Task: estimate the LDA result for an ultrathin sheet of molybdenum(IV) sulfide (biaxially strained in plane by +2.4%).
Answer: electron affinity 4.57 eV

Q: What does r²SCAN+rVV10 give for an ultrathin sheet of In5GaS6 (in the In5GaSe6 lattice) (remark: doubtful)?
A: The electron affinity is 4.76 eV.

Q: What does HSE06 give for an ultrathin sheet of arsenic(III) telluride (uniaxial strain ε_xx = -1.5%, x ∥ shortest lattice vector)?
A: The electron affinity is 3.80 eV.

Task: estimate the PBEsol result for a sheet of Ge2SSe.
Answer: electron affinity 3.38 eV

Task: estimate the PBEsol+D3 result for an ultrathin sheet of GeSnI4 (biaxially strained in plane by -0.75%).
Answer: electron affinity 3.75 eV

Task: estimate the PBE result for a sheet of SnBiInTe4 (remark: doubtful).
Answer: electron affinity 4.54 eV

Q: What does r2SCAN give for an ultrathin sheet of Bi2SeTe2 (uniaxial ΔL/L_0 = +2% along the in-plane direction orthogonal to a shortest lattice vector) (remark: doubtful)?
A: The electron affinity is 4.99 eV.

Q: What does WC give for an ultrathin sheet of NbWReS6?
A: The electron affinity is 4.38 eV.

Task: estimate the PBEsol result for an ultrathin sheet of Sc2SeTe2 (remark: doubtful).
Answer: electron affinity 4.70 eV

Task: estimate the PBEsol result for a sheet of In2GaSe3 (-0.5% uniaxial strain along a shortest lattice vector).
Answer: electron affinity 4.21 eV

Task: estimate the PBEsol result for an ultrathin sheet of Sb4Se3Te3 (uniaxial strain ε_xx = +1.5%, x ∥ shortest lattice vector).
Answer: electron affinity 4.85 eV

Task: estimate the PBEsol result for an ultrathin sheet of MgCdCl4 (biaxially strained in plane by +0.75%).
Answer: electron affinity 3.64 eV